Computed values

SbPoCl (P3m1) by r²SCAN + SOC -> spin splitting of the valence band 10 meV, linear spin-splitting coefficient for holes 0.86 eV Å, spin-splitting energy ΔE (CB) 40 meV, conduction-band spin-splitting constant α 2.1 eV Å
monoclinic InMo₂O₇F (P2/c, monoclinic) by r²SCAN + SOC -> spin splitting of the valence band 0.00 meV, linear spin-splitting coefficient for holes 0.00 eV Å, spin-splitting energy ΔE (CB) 0.00 meV, conduction-band spin-splitting constant α 0.00 eV Å
tetragonal La₂Hf₂O₅Se₂ (I4/mmm, tetragonal) by r²SCAN + SOC -> spin splitting of the valence band 0.00 meV, linear spin-splitting coefficient for holes 0.00 eV Å, spin-splitting energy ΔE (CB) 0.00 meV, conduction-band spin-splitting constant α 0.00 eV Å
rhombohedral LiTaF₆ (R3̄, rhombohedral) by r²SCAN + SOC -> spin splitting of the valence band 0.00 meV, linear spin-splitting coefficient for holes 0.00 eV Å, conduction-band split-off energy 0.49 eV, spin-splitting energy ΔE (CB) 0.00 meV, conduction-band spin-splitting constant α 0.00 eV Å